1. amorphous HfO2 with 6.7 OH per nm², reaction Hf(NEtMe)4 → HfC12H32N4(H)* (in which the surface's O-H bond parts, with what it took from the surface in brackets; Hf(NEtMe)4 = tetrakis(ethylmethylamido)hafnium) at a full inhibitor layer of trimethoxy(propyl)silane (bound by Si(nPr)(OMe)3 + H* → SiC5H13O2* + CH4O; 2.5 per nm²), less one molecule per cell,, 1.19 nm² cell, gas at 10 Pa: transition-state theory on HSE06-D3(BJ)//r2SCAN+rVV10 (remark: not checked against measurements; crowded by its periodic images; one patch of a glass that a learned potential made; the product can fall back, so it assumes a further step that takes 1 s; with estimated vibrations) log10 of the net rate per site in s⁻¹ at 150 °C, for this reaction in the absence of competing ones -10.5, log10 of the net rate per site in s⁻¹ at 250 °C, for this reaction in the absence of competing ones -12.0, log10 of the net rate per site in s⁻¹ at 350 °C, for this reaction in the absence of competing ones -13.0